Calculated properties

When a shorted capacitor of polar (Pca21) ZrO2 (001) between Ti-ended TiN(111) electrodes (8 cation planes thick, rock-salt TiN strained to fit the film, abrupt single-domain model, polarization counted from cubic fluorite, with 1/2 O added for each outermost cation at its top interface, polarized away from the top interface, planes counted from the interface that the polarization points away from) is calculated with r2SCAN+rVV10 (remark: not checked against measurements), the N(E$_F$) in cation plane 1 is 0.10 per eV per cation, the N(E$_F$) in cation plane 2 is 0.014 per eV per cation, the N(E$_F$) in cation plane 3 is 0.0038 per eV per cation, the N(E$_F$) in cation plane 4 is 0.0045 per eV per cation, the N(E$_F$) in cation plane 5 is 0.015 per eV per cation and the N(E$_F$) in cation plane 6 is 0.13 per eV per cation.

We ran r2SCAN+rVV10 on a shorted capacitor of wurtzite Zn0.67Mg0.33O (0001) between B-ended TiB2(0001) electrodes (8 cation planes thick, ordered alloy with zigzag chains of the rarer cation, AlB2-type TiB2 strained to fit the film, abrupt single-domain model, planes counted from the interface that the polarization points away from) (remark: not checked against measurements; the electrode is strained by up to 7.3%; an electrode reconstructed) and found that its N(E$_F$) in cation plane 1 is 0.013 per eV per cation, its N(E$_F$) in cation plane 2 is 0.0025 per eV per cation, its N(E$_F$) in cation plane 3 is 0.0010 per eV per cation, its N(E$_F$) in cation plane 4 is 0.00034 per eV per cation, its N(E$_F$) in cation plane 5 is 0.00015 per eV per cation and its N(E$_F$) in cation plane 6 is 0.00076 per eV per cation.

When the Ni(001)/Pca2_1-Hf$_{0.5}$Zr$_{0.5}$O$_2$(001)/Ni(001) junction in short circuit (10-cation-layer ordered-alloy film, fcc Ni coherently strained to it, single domain, atomically abrupt interfaces, cubic fluorite as the polarization reference, P pointing from layer 1 to the last layer) is calculated with r2SCAN+rVV10 (remark: not checked against measurements), the N(E$_F$) in cation plane 1 is 0.038 per eV per cation, the N(E$_F$) in cation plane 2 is 0.0022 per eV per cation, the N(E$_F$) in cation plane 3 is 0.00013 per eV per cation, the N(E$_F$) in cation plane 4 is 1.1e-05 per eV per cation, the N(E$_F$) in cation plane 5 is 1.1e-06 per eV per cation and the N(E$_F$) in cation plane 6 is 1.9e-06 per eV per cation.

When a shorted BaTiO$_3$-based FeCAP (P4mm phase, (001) orientation) with Pt(001) electrodes (17 cation layers with BaO termination, fcc Pt coherently strained to the film in-plane, ideal abrupt interfaces, single domain, full Sr substitution of the outermost cation plane at the top interface, polarization pointing to the top interface, plane 1 at the bottom interface) is calculated with r2SCAN+rVV10 (remark: not checked against measurements), the N(E$_F$) in cation plane 1 is 0.013 per eV per cation, the N(E$_F$) in cation plane 2 is 0.021 per eV per cation, the N(E$_F$) in cation plane 3 is 0.00030 per eV per cation, the N(E$_F$) in cation plane 4 is 0.0015 per eV per cation, the N(E$_F$) in cation plane 5 is 1.1e-05 per eV per cation and the N(E$_F$) in cation plane 6 is 0.00012 per eV per cation.

When a shorted capacitor of wurtzite Al0.67Sc0.33N (0001) between Ru(0001) electrodes (8 cation planes thick, ordered alloy with zigzag chains of the rarer cation, hcp Ru strained to fit the film, abrupt single-domain model, with 1 N added for each outermost cation at its top interface, polarized toward the top interface, planes counted from the interface that the polarization points away from) is calculated with r2SCAN+rVV10 (remark: not checked against measurements), the N(E$_F$) in cation plane 1 is 0.026 per eV per cation, the N(E$_F$) in cation plane 2 is 0.0028 per eV per cation, the N(E$_F$) in cation plane 3 is 0.00033 per eV per cation, the N(E$_F$) in cation plane 4 is 5.3e-05 per eV per cation, the N(E$_F$) in cation plane 5 is 4.6e-05 per eV per cation and the N(E$_F$) in cation plane 6 is 0.00027 per eV per cation.

When a short-circuited capacitor of tetragonal P4mm PbZr$_{0.5}$Ti$_{0.5}$O$_3$(001) with Co-terminated CoAl(001) electrodes (16 cation planes thick, ending in (Zr,Ti)O2 below and PbO above, ordered alloy, CsCl-type CoAl strained to fit the film, abrupt single-domain model, polarized away from the top interface, planes counted from the interface that the polarization points away from) is calculated with r2SCAN+rVV10 (remark: not checked against measurements), the N(E$_F$) in cation plane 1 is 0.049 per eV per cation, the N(E$_F$) in cation plane 2 is 0.0087 per eV per cation, the N(E$_F$) in cation plane 3 is 0.0026 per eV per cation, the N(E$_F$) in cation plane 4 is 0.00042 per eV per cation, the N(E$_F$) in cation plane 5 is 0.00015 per eV per cation and the N(E$_F$) in cation plane 6 is 1.5e-05 per eV per cation.

We ran r2SCAN+rVV10 on a shorted capacitor of polar (Pca21) Hf0.5Zr0.5O2 (001) between O-ended IrO2(100) electrodes (10 cation planes thick, ordered alloy, rutile IrO2 strained to fit the film, abrupt single-domain model, polarization counted from cubic fluorite, planes counted from the interface that the polarization points away from) (remark: not checked against measurements; the film became distorted at an interface) and found that its N(E$_F$) in cation plane 1 is 0.055 per eV per cation, its N(E$_F$) in cation plane 2 is 0.0033 per eV per cation, its N(E$_F$) in cation plane 3 is 0.00044 per eV per cation, its N(E$_F$) in cation plane 4 is 2.7e-05 per eV per cation, its N(E$_F$) in cation plane 5 is 2.3e-06 per eV per cation and its N(E$_F$) in cation plane 6 is 1.2e-06 per eV per cation.

When a shorted capacitor of wurtzite Al0.67Sc0.33N (0001) between W(110) electrodes (8 cation planes thick, ordered alloy with zigzag chains of the rarer cation, bcc W strained to fit the film, abrupt single-domain model, with 1/3 N added for each outermost cation at its top interface, polarized away from the top interface, planes counted from the interface that the polarization points away from) is calculated with r2SCAN+rVV10 (remark: not checked against measurements), the N(E$_F$) in cation plane 1 is 0.025 per eV per cation, the N(E$_F$) in cation plane 2 is 0.0032 per eV per cation, the N(E$_F$) in cation plane 3 is 0.00028 per eV per cation, the N(E$_F$) in cation plane 4 is 8.6e-05 per eV per cation, the N(E$_F$) in cation plane 5 is 0.00023 per eV per cation and the N(E$_F$) in cation plane 6 is 0.0012 per eV per cation.